Simulation summary

The In(Hf)-Si(Hf) associate in m-hafnium oxide (charge 0, spin 1/2, about C1 symmetry, nucleus: O with 1 O at 2.10 Å and 3 Hf at 2.10 to 2.16 Å, 2.1 Å from the atom with the most spin) was studied in HSE06 (remark: a lower, rearranged state exists), where its principal ¹⁷O hyperfine value (smallest in size) equals -1.95 MHz, its principal ¹⁷O hyperfine value (middle in size) equals -2.49 MHz, its principal ¹⁷O hyperfine value (largest in size) equals -230 MHz and its core-polarization part of the isotropic ¹⁷O hyperfine coupling equals 64.8 MHz.